{"compound": "1L-ZrS₂ on polar 1L-Ga₂Se₃ (α-In₂Se₃ type)", "system": "1×1/1×1 stacking, polar layer strained to match, polarization pointing toward ZrS₂ on its tetrahedral side", "method": "rev-vdW-DF2", "remark": "not checked against measurements; rough, as the gap is nearly or fully closed", "V(top vacuum) − V(bottom vacuum) [V]": 0.349}
{"compound": "1L-SnSe₂ on polar 1L-Ga₂Se₃ (α-In₂Se₃ type)", "system": "1x1 on 1x1, misfit strain in the polar layer, its P away from SnSe₂, 6-coordinate side at the interface", "method": "optB86b-vdW", "remark": "not checked against measurements", "V(top vacuum) − V(bottom vacuum) [V]": -1.106}